crystal; symmetry; functional; result
orthorhombic Ba2Pd3Bi5; Ibam; r2SCAN+rVV10; "mean Bader charge on barium atoms 1.27 e; mean Bader charge on palladium atoms -0.64 e; mean Bader charge on bismuth atoms -0.13 e"
rhombohedral Sc2Zr2Rh3; R-3m; r2SCAN meta-GGA; "orbital-resolved DOS at EF for Sc 3d (eV⁻¹ per Sc atom) 0.47; orbital-resolved DOS at EF for Zr 4d (eV⁻¹ per Zr atom) 0.62; orbital-resolved DOS at EF for Rh 4d (eV⁻¹ per Rh atom) 0.16"
Co4Ir; Imma; r2SCAN meta-GGA; "mean Bader charge on cobalt atoms 0.21 e; mean Bader charge on iridium atoms -0.83 e"
triclinic Fe3Cr2V(PO4)6; P1; r2SCAN+U; "DOS effective mass md* of the conduction band 8.5 m0; effective density of states in the conduction band at 300 K 6.3e+20 per cm³; energy offset of the next same-spin conduction band 0.00 eV; absolute energy difference between the majority- and minority-spin conduction band edges 0.01 eV; hole density-of-states effective mass 16 m0; VB effective density of states at 300 K 1.6e+21 per cm³"